r2SCAN run on GaAl3N4 (space group Cm, #8), (010) surface finished: surface energy = 2.37 J m-2